| crystal | symmetry | functional | remark | ΔEf [eV per atom] |
|---|---|---|---|---|
| Rb2PdF3Cl | Amm2 | r2SCAN meta-GGA | - | -2.20 |
| AlBiSe | Pnma | PBEsol+D3 | doubtful: it includes the strain energy of another functional's geometry | -0.40 |
| Sr4Au4AsPBi2 | P3m1 | DFT (PBEsol) | - | -0.79 |
| Ba2SrAl2As4 | C2/m | DFT (PBEsol) | - | -0.95 |